According to RPBE ΔSCF on r2SCAN+rVV10 geometries, a Cl atom (bonded to 3 Ta of the surface) of the adsorbed product of the step AlCl3 → AlCl2* + Cl* on clean Ta(110) surface (adsorbed at an areal density of 0.81/nm²) (remark: not checked against measurements; the product may have lower forms) has a ΔBE(Cl 2p3/2) vs. Cl bonded to Al in AlCl3(g) (adsorbate-free surface work function Φ added) of -1.94 eV.
At the rev-vdW-DF2 level, the transition state for diffusion of O into the Ru(10-10) surface (the most weakly bound atom of an adsorbed layer of 4.3 O atoms/nm² (3 per cell), with the others left on the surface, between its most stable site on the surface and that up to 2.15 Å deep) (remark: the saddle leads to a state with another adatom moved) shows a largest O-induced displacement of a host atom (all O atoms in the cell combined) of 1.14 angstrom and an energy cost of the host-lattice distortion caused by all O atoms in the cell together of 2.45 eV.
At the DFT-HSE06 level, a Co substitutional on Hf (CoHf) in ordered Hf0.5Zr0.5O2 [Pc, No. 7] (polar orthorhombic phase, Hf and Zr in alternate (001) planes, charge 0, spin 5/2, about C1 symmetry, nucleus: O with 1 Co at 2.00 Å, 1 Hf at 2.35 Å and 1 Zr at 2.37 Å, 2.0 Å from the atom with the most spin) (remark: a lower, rearranged state exists) shows a p-projected spin magnetization within the atom's PAW sphere of 0.756 electrons.
According to r2SCAN on HSE06 geometries, a complex of a Sc substitutional on Zr and a Nb substitutional on Zr (ScZr–NbZr) in monoclinic ZrO2 (charge -1, spin 1/2, about C1 symmetry, nucleus: Sc with 7 O at 2.07 to 2.32 Å, part of the defect, 3.87 Å from the atom with the most spin) (remark: transition-metal guests' couplings missed their lab check) has a Fermi contact hyperfine coupling of ⁴⁵Sc of 4.32 MHz and a (A∥ − a_iso)/2 for the ⁴⁵Sc nucleus of 0.77 MHz.
According to HSE06 ΔSCF on r2SCAN+rVV10 geometries, a surface Al atom (bonded to 5 O; 2.5 Å below the adsorbate-free surface's top heavy atom) beside intact adsorbed RuCp2 on pristine surface of amorphous Al2O3 (adsorbed at an areal density of 0.90/nm²) (remark: its lab check passed, but had no case like this; one small patch, and a learned potential made the glass; a bond of the surface opens) has a binding energy offset of the aluminum 2p3/2 photoemission peak from the substrate's own peak of 0.18 eV.
At the DFT-HSE06 level, La on Hf's site next to interstitial Cu in monoclinic HfO2 [P21/c] (charge +1, spin 1/2, about C1 symmetry, nucleus: O with 1 Cu at 1.92 Å and 3 Hf at 2.13 to 2.21 Å, 1.92 Å from the atom with the most spin) shows a p-projected spin magnetization within the atom's PAW sphere of 0.080 electrons.
According to DD-PBE0, H interstitial in 3:1:2 (In:W:Zn) amorphous In-W-Zn oxide (155-atom cell, configuration 3, Fermi energy at the conduction band edge, ½H2 reference) (remark: a learned potential made the glass; the activation energy is too high, to judge by measurements on In-Ga-Zn oxides) has an E_f + Em (lowest formation energy, long-range migration barrier), q = +1 of 0.88 eV.
At the transition-state theory on r2SCAN+rVV10 level, the reaction Ge-S + H2S → Ge-SH + H-S of one molecule with one Ge-S bond in amorphous GeS2 (at one 2.15 Å bond picked for a low transition state, with the attacked Ge bonded to 3 S, and the leaving S to 2 Ge at an angle of 105° to the bond) (remark: not checked against measurements; a learned potential made the glass; the attacked bond doesn't fully break; no tunnelling or back reaction) shows a lg A at 25 °C (prefactor A in s⁻¹, incl. ZPVE contribution) of 14.1, a log10 rate coefficient (s⁻¹, molecule already at the bond, 400 °C) of 7.3, a log10 of the reaction rate per bond in s⁻¹ at 400 °C, in equilibrium with the gas at 1 bar of 6.7, a lg A at 400 °C (prefactor A in s⁻¹, incl. ZPVE contribution) of 13.4, a log10 rate coefficient (s⁻¹, molecule already at the bond, 900 °C) of 9.7 and a log10 of the reaction rate per bond in s⁻¹ at 900 °C, in equilibrium with the gas at 1 bar of 6.1.
According to LAK on r2SCAN geometries, a Ga atom (bonded to 6 O; 3.61 Å from the defect) at interstitial H (charge +1; as a hydroxyl; nearest metals In at 2.4 Å, In at 2.4 Å, In at 3.0 Å, Ga at 3.1 Å and Ga at 3.1 Å) in amorphous indium gallium oxide with an atomic In:Ga ratio of 2:1 (remark: such values missed their lab check; a learned potential made the glass) has a ⁷¹Ga QCC (C_Q) of 9.3 MHz.
According to r2SCAN+rVV10, a C atom (in C6H18ClInSbSi2; bonded to 3 H and Si; one of 6 alike) of the adsorbed product of the step O-InCl2* + Sb(SiMe3)3 → O-InCl(Sb(SiMe3)2)* + SiMe3Cl (earlier: InCl3 monomer binds at O-H and loses Cl as HCl) on α-cristobalite SiO2(101) with 4.9 Q³ silanols/nm² (adsorbed at an areal density of 0.61/nm²) (remark: the product may have lower forms) has a length of the C–H bond of 1.09 angstrom, a length of the C–Si bond of 1.87 angstrom and a vertical offset Δz from the highest non-H atom of the pre-adsorption surface of 5.3 angstrom.
According to ωB97X-D3(BJ), the Hf(CH3O)3Cl···SiH2ClOCH3 product complex formed by gas-phase ligand exchange between Hf(CH3O)4 and SiH2Cl2 (spin singlet) has a d(Hf–O) for the bond broken by the reaction of 2.23 angstrom, a Mayer bond order (MBO) of the Hf–O bond cleaved during the reaction of 0.36, a d(Si–Cl) for the bond broken by the reaction of 4.57 angstrom, a Mayer bond order (MBO) of the Si–Cl bond cleaved during the reaction of 0.00, a Hf-Cl internuclear distance for the bond formed in going from reactants to products of 2.39 angstrom and a bond order (Mayer) of the Hf–Cl bond formed on going from reactants to products of 0.99.
At the ωB97M-V/C-PCM//B3LYP-D4 level, Si–O bond cleavage in Si(OH)3-OH by F⁻ in aqueous solution (4 additional explicit water molecules, 1 M etchant, associative pathway, not the lowest path found) (remark: this method missed its lab check) shows a ΔG‡ at 25 °C (maximum rise in G from the reactants or any prior minimum) of 70.3 kJ mol⁻¹.
At the rev-vdW-DF2//r2SCAN+rVV10 level, O3 on the bare GaSb(110) surface (coverage 0.63 per nm², reacted: split into 3 × O (on Ga and Sb), 2 O-O bonds opened) (remark: the same calculation in r2SCAN+rVV10 missed its lab check; other products may be lower) shows a ΔE_ads, reactive, from the gas phase (exothermic < 0) of -7.25 eV.
According to PBEsol on HSE06 geometries, Hf on Y's site next to Zr on Y's site in cubic Y2O3 [Ia-3] (charge +1, spin 1/2, on the Y site with 6 O at a mean 2.28 Å and the Y site with 6 O at a mean 2.28 Å, about C1 symmetry, nucleus: Zr with 6 O at 2.11 to 2.26 Å, part of the defect and with the most spin) (remark: hardly checked against measurements for such a metal; much of the isotropic part may be the PAW potential's error; the isotropic part is numerically unsure by about 3 MHz; the orbital term is left out, and may be large; the isotropic part lacks core polarization) has an isotropic hyperfine parameter a for zirconium-91 of -40.1 MHz.
At the DFT-HSE06 level, oxygen vacancy in amorphous In–Ga–O (In:Ga = 1:1) (averaged over 7 sites, each O site surrounded by 2 In + 1 Ga, Fermi level at the conduction band minimum, referenced to ½O2) (remark: a learned potential made the glass; not checked against measurements) shows an E_form, charge state +2 of 3.07 eV.
According to B3LYP-D4/C-PCM, the third transition state in the aqueous cleavage of the Si-O bond of Si(OH)3-OAl(OH)3⁻ (a cluster model of a silicate of Al) by F⁻ (3 further explicit waters, etchant at 1 mol/L, associative path; at this point: Si-O breaks) (remark: continuum solvation is poor at so high a charge) has a Si-O bond distance (bond to the leaving group) of 2.288 angstrom and an imaginary frequency magnitude of 155 cm-1.
According to r2SCAN+rVV10, a single Sn atom adsorbed on clean RuAl(110) (remark: this method missed its lab check on barriers; the program warned about an electronic state; the slab's magnetism may be an artefact) has a surface migration energy by the hopping mechanism, easiest direction of 0.784 eV.
At the DFT-PBEsol level, ZnO, layered hexagonal, buckling suppressed by constraint, Mn dopant on 8.33% of cation sites (stress-free, Zn44Mn4O48 SQS supercell, one configuration) (remark: not checked against measurements; a structure has almost no gap, so the k-mesh may be too coarse) shows an energy referenced to the wurtzite polymorph of 113.1 meV per formula unit.
According to rev-vdW-DF2, an ordered monolayer of the phosphonic acid C12H24F3O3P (R-PO(OH)2 → RPO3H* + H*, R = 12,12,12-trifluorododecyl, H* on a surface anion) on unpassivated (10-10) face of wurtzite ZnO (surface density 2.39 molecules per nm², 2 in each cell) (remark: this kind of calculation missed its lab check; protons moved, so the layer isn't quite the equation's product) has a coating thickness t (highest atom of the surface before coating to highest atom of the monolayer, H ignored) of 11.6 angstrom.
According to HSE06 ΔSCF on r2SCAN+rVV10 geometries, a surface O atom (bonded to 4 La; 0.8 Å below the adsorbate-free surface's top heavy atom) beside reacted HF (split into F (on La) and H (on O)) on bare h-La2O3(0001) (adsorbed at an areal density of 0.83/nm²) (remark: its lab check passed, but had no case like this; other products may be lower; a little less sure, as it converged slowly) has an O 1s core ionization energy (relative to the vacuum level of the surface with no adsorbate, calibrated using one experimental peak) of 533.07 eV.
According to DD-RSH-CAM, an In substitutional on Al (InAl) in ordered Ga0.25Al0.75P [P-43m, No. 215] (chemically ordered alloy) has a stable dopant charge state q (the only one) of 0.00 e.
At the DFT-r2SCAN level, As_In at the In core of the 90° Shockley partial dislocation in InP [F-43m, No. 216] (Burgers vector 1/6⟨112⟩, line along ⟨110⟩, glide plane (111), core structure: glide set, with the double-period reconstruction, one defect per 16.7 Å of line) (remark: not checked against measurements; includes the potential of a charged line, which depends on the cell) shows a Fermi level above the bulk VBM at which the defect at the core changes between charge states +2 and +1 of 0.88 eV and a Fermi level above the bulk VBM at which the defect at the core changes between charge states +1 and 0 of 1.00 eV.
At the DFT-r2SCAN level, a near-interface C dangling bond (three C–Si back bonds) in polar-face 4H-SiC/SiO2 after Cl addition (in the 4H-SiC, 0.9 Å away from interface 2 with SiO2, C face (000-1)) (remark: one site in one model; the site was built around H, so may be tight; a lower structure may be missing; not checked against measurements) shows an energy of the passivation reaction with atoms taken from or returned to Cl2 molecules, for a Fermi level in the middle of the 4H-SiC band gap (negative when exothermic) of 0.58 eV and a passivation energy E_pass (HCl in, 1/2 H2 out, negative = exothermic) at midgap Fermi level of 4H-SiC of 1.55 eV.
At the HSE06-D3(BJ)//r2SCAN+rVV10 level, the reaction SiH3CH3(g) + H* → SiH2CH3* + H2(g) (exchange with a surface group; the two bonds swap partners) at a surface Ge atom on H-covered Ge(111) (1.25 nm² cell) (remark: not checked against measurements) shows a surface reaction barrier from the adsorbed reactant, E_act of 2.26 eV, an apparent activation energy (TS relative to the separated reactants) of 1.98 eV, a reverse barrier from the adsorbed products of 2.51 eV and a maximum uphill energy along the full pathway through desorption, from any state to any later one of 2.26 eV.
At the harmonic transition-state theory on rev-vdW-DF2 level, the reaction CH3CH(CH3)OH* → CH3CH(CH3)O* + H* on Rh(111) precovered with 3.0 PF3 per nm² (1.01 nm² cell) (remark: this method missed its lab check on clean surfaces' barriers; any barrier to entering the layer is left out; may be too fast, as any rise to the separated fragments isn't counted) shows a log10 of the probability of reaction per impinging gas molecule at 300 °C, provided the layer does not block it of -1.6.
According to harmonic transition-state theory on rev-vdW-DF2, the reaction Ru(acac)2(CO)2* → Ru(CH3C(O)CC(CH3)O)(acac)(CO)2* + H* on Ru/Si-terminated CsCl-type RuSi(110) (acac: acetylacetonate) (remark: this method missed its lab check on barriers) has a base-10 logarithm of the forward reaction rate constant in s⁻¹ at 400 °C of 6.3.
At the DFT-r2SCAN level, interstitial Cl in Ti2CN [I41/amd] (most stable site, Cl takes a site of C and pushes that atom out, Cl next to 6 Ti and 8 N and 1 C, host C displaced off the lattice sites) shows a closest Cl-Ti contact of 2.36 angstrom, a closest Cl-N contact of 2.97 angstrom, a closest Cl-C contact of 3.02 angstrom and a Cl offset from the closest perfect-lattice C position (a vacancy) of 0.05 angstrom.
According to ωB97X-D3(BJ), the gas-phase protonolysis Rh(acac)(cod) + H2O2 → Rh(OOH)(cod) + Hacac (Hacac: acetylacetone (enol), acac: acetylacetonate, cod: 1,5-cyclooctadiene) has a length of the newly formed Rh–O bond in the first product of 1.95 angstrom, a Mayer bond order of the new Rh-O bond in the first product of 0.82, a Hirshfeld atomic charge of rhodium in product 1 of 0.34 e, a length of the newly formed H–O bond in the second product of 1.01 angstrom and a Mayer's bond order for the new hydrogen-oxygen bond in the second-listed product of 0.86.
At the DFT-r2SCAN level, N_O near the a-HfO2/a-InGa3Zn2O8 interface (5.5 Å into the amorphous HfO2 from interface 1, at a site bonded to 4 Hf, Fermi level at the VBM of amorphous InGa3Zn2O8, against N2 molecules and O2 molecules) (remark: one site in one model; includes a wider rearrangement of the stack; not checked against measurements) shows an E_form(q = +3) of 0.33 eV, an E_form(q = +2) of 1.59 eV and an E_form(q = +1) of 3.67 eV.
At the r2SCAN+rVV10 level, V_Se–C_Se vacancy–substitution complex, coplanar, in isolated monolayer 2H-MoSe2 (remark: such values missed their lab check) shows a (2-/-) thermodynamic transition level above the valence band edge of 1.88 eV, a (2-/-) thermodynamic transition level below the conduction band edge of -0.31 eV and a charge-state transition energy E(-1/-2) on the absolute vacuum scale of -3.70 eV.
According to r2SCAN ΔSCF, As on Si's site next to Cl on C's site in 4H-SiC [P63mc] (4H polytype, charge 0, on the Si site with 4 C at 1.89 to 1.90 Å and the C site with 4 Si at 1.88 to 1.90 Å, atom: As with 3 C at 1.91 to 1.92 Å and 3 Si at 2.52 Å, part of the defect) (remark: such values missed their lab check) has an initial-state As 3d binding-energy shift with respect to the As_Si defect with charge +1 of -1.63 eV.
At the TASK level, As on Si's site with added H near the interface of SiO2 on Si0.75Ge0.25(001) strained to Si (z = 3.5 Å into Si0.75Ge0.25, with z = 0 at interface 1) (remark: one site in one model; shallow levels aren't counted; the passivant doesn't stay bonded at the defect; its depth differs with its charge) shows a stable charge state for EF from EV to EC in Si0.75Ge0.25 of 0.00 e.